First-principles data

We ran rev-vdW-DF2 on a film, in (11-20) orientation, of ordered Ba0.5Sr0.5F (approximately 9 Å thick, indexed in the ordered unit cell, with Ca on the outermost Ba sites) and found that its work function Φ is 2.19 eV.

We ran PBEsol on the orthorhombic Al2In3N2P3(100) surface [No. 44] (t_film = 5.6 Å) and found that its electron affinity (EA) is 4.55 eV.

We ran r²SCAN on neutral V_Mg (site 2 of 2) in orthorhombic AuMg2 [No. 62] (simulation box of 24 atoms) and found that its average outward displacement of the defect's nearest neighbors is -0.072 Å and its largest displacement of a host atom is 0.510 Å.

When monoclinic Ag2Si4Y3 [No. 12] is calculated with PET-OMat-S (machine-learned potential), the formation energy from the elements is -0.62 eV/atom.

When cubic MgRh2 [No. 227] is calculated with PBEsol, the density of states within about 0.4 eV of the Fermi energy is 1.047 states/eV per atom.

When tetragonal BrSbSr2 [No. 141] is calculated with HSE06, the computed E_g (direct) is 1.691 eV.

We ran HSE06 on Mg_Cu in monoclinic AgCuNa4P2 [No. 12] (substitution level 1/4) and found that its computed widest gap in the density of states around E_F is 1.048 eV and its computed electronic gap between occupied and empty levels is 0.000 eV.

When the tetragonal AgCl2Cs(100) surface (t_film = 5.0 Å) is calculated with PET-OMAD-S (machine-learned potential), the specific surface energy is 0.16 J/m2.

When cubic O2Zn is calculated with MACE-MPA-0 (machine-learned potential), the arithmetic mean of the Voigt and Reuss shear moduli is 50.73 GPa, the VRH-averaged elastic modulus E is 135.7 GPa, the elastic constant C11 is 189.8 GPa, the elastic constant C12 is 113.2 GPa, the elastic constant C44 is 61.25 GPa and the Poisson's ratio (Voigt–Reuss–Hill average) is 0.337.

We ran PBEsol on cubic GaMn2Mo [No. 225] and found that its frequency of the lowest Γ-point optical mode (negative values denote imaginary frequencies) is 162.1 cm^-1.

When 1T-PdTe2 is calculated with HSE06, the density of states within about 0.4 eV of the Fermi energy is 0.354 states/eV per atom.

We ran PBEsol on the trigonal As2SSc3(10-10) surface [No. 164] (t_film = 9.8 Å) and found that its computed band gap E_g is 0.00 eV.

When the rutile F2Mg(110) surface (t_film = 9.8 Å) is calculated with AM05, the ionisation energy is 8.40 eV.

When Zr_U in hexagonal B3ReU [No. 194] (substitution level 1/6) is calculated with LDA+SOC, the density of states within about 0.4 eV of the Fermi energy is 0.542 states/eV per atom.

We ran r2SCAN+rVV10 on Co_Ru in tetragonal PtRuTa2 [No. 139] (substitution level 1/8) and found that its density of states within about 0.4 eV of the Fermi energy is 0.688 states/eV per atom.

We ran r²SCAN on the tetragonal Au2GaSrZn(100) surface [No. 119] (t_film = 12.9 Å) and found that its specific surface energy is 0.91 J/m2.

When the (110) surface of MgHN [Ama2] (8.8 Å film) is calculated with WC, the ionisation energy is 4.58 eV.

When hexagonal AgCuGa [No. 187] is calculated with HSE06, the density of states within about 0.4 eV of the Fermi energy is 0.249 states/eV per atom.

When HfZr4PtS12 [C2/m] is calculated with HSE06+D3(BJ) (remark: doubtful: it includes the strain energy of another functional's geometry), the formation energy referenced to the P-31m phases of Zr2PtS6 and HfZr2S6 is 4.178 meV atom⁻¹.

When the monoclinic Fe2Ni4Pt(010) surface [No. 8] (t_film = 3.9 Å) is calculated with r2SCAN+rVV10, the computed band gap E_g is 0.00 eV.

We ran r²SCAN on triclinic As3Cd2PPbSn [No. 1] and found that its crystal density is 5.886 g cm⁻³, its mean nearest-neighbour (NN) spacing is 2.592 Å, its a-axis lattice constant is 6.112 Å, its lattice parameter b is 6.146 Å, its c is 7.432 Å and its mean bond length at the Sn site for 4-fold coordination is 2.602 Å.

We ran PBEsol on monoclinic AlC4Nb2Ti [No. 12] (remark: without LO-TO splitting) and found that its highest phonon wavenumber at q = 0 (without LO–TO splitting) is 722 cm^-1.

We ran HSE06 on the monoclinic Au4La3Sn2(010) surface [No. 12] (t_film = 9.4 Å) (remark: doubtful: it includes the strain energy of another functional's geometry) and found that its specific surface energy is 1.07 J/m2.

We ran HSE06 on a neutral O vacancy (site 2 of 3) in NiTl2PbO6 [C2] (30-atom cell) and found that its density of states within about 0.4 eV of the Fermi energy is 0.007 states/eV per atom, its total spin magnetic moment of the cell is 2 Bohr magnetons and its maximum local spin moment is 1.652 Bohr magnetons.